LDA run on BaSr2Cu (R3m), La-on-Sr substitution (site 2 of 2), site fraction 1/14 finished: mean density of states in a window of roughly ±0.4 eV centred on EF = 1.123 states/eV per atom
r2SCAN run on RuRhCo (P3m1), Mn substituting for Rh, 1 in 9 (remark: doubtful) finished: total spin magnetic moment of the cell = 22.17 μ_B
PBEsol run on (11-20)-oriented ordered ScP0.5As0.5 surface (R-3m), slab thickness = 9.4 Å finished: mean density of states in a window of roughly ±0.2 eV centred on EF = 0.335 states/eV per atom
r²SCAN+D4 run on Cs3CuF6 (P-1) finished: largest local spin magnetic moment μ_spin = 1.224 μ_B
PBEsol run on CrGa4 (R-3m), W-on-Cr substitution, site fraction 1/5 finished: ΔE_sub = 0.62 eV
HISS run on ZrGeO4 (P4/nbm) finished: Hill shear modulus = 105.4 GPa, aggregate Young's modulus Y (VRH) = 278.4 GPa, largest normal-mode wavenumber at the simulation cell's Brillouin-zone center = 843.1 cm⁻¹, VRH Poisson's ratio = 0.321, polycrystalline longitudinal sound velocity = 8.014 km s⁻¹, polycrystalline shear wave velocity = 4.115 km s⁻¹
PBEsol+DMFT run on gamma-Si3N4 (Fd-3m), Rh-on-Si substitution (4-fold site), with 4.17% rhodium finished: maximum long-time d-shell magnetic moment in the paramagnetic phase = 0.640 μ_B, maximum instantaneous local moment of a d shell = 1.408 μ_B
HSE06 run on Bi2S2Se (Immm) finished: formation energy = -0.31 eV per atom